DFT results

DFT-r2SCAN predicts that TiNiGe (space group Pnma) has a formation energy of -0.70 eV/atom.